ordered Si<sub>0.5</sub>Sn<sub>0.5</sub> (Fmmm), neutral antisite Sn on the Si sublattice, 48-atom cell | hybrid DFT (HSE06) | density of states within about 0.4 eV of the Fermi level: 0.051 states/eV per atom